Calculated properties

| Crystal | Case | Functional | Remark | Isotropic ¹⁹⁵Pt hyperfine coupling a [MHz] |
|---|---|---|---|---|
| Si (silicon) | substitutional Pt next to substitutional Zn, charge -1, spin 1/2, about Cs symmetry, nucleus: Pt with 3 Si at 2.32 to 2.34 Å and 1 Zn at 2.54 Å, part of the defect and with the most spin | HSE06 | transition-metal guests' couplings missed their lab check; sensitive to the k-mesh; much of the isotropic part may be the PAW potential's error; rough, as it's sensitive to the k-mesh; the orbital term is left out, and may be large | -335 |